DFT results

According to r2SCAN+rVV10 on rev-vdW-DF2 geometries, an ordered monolayer of the alkyne C12H5F17 (R-C≡CH → RCC* + ½ H2, R = 1H,1H,2H,2H-perfluorodecyl) on bare Cu(100) (2.63 molecules per nm², 1 per cell) (remark: not checked against measurements) has a reaction energy per molecule (from the uncoated surface and the gas, negative if favourable) of -2.30 eV and a work function of the uncoated surface of 4.66 eV.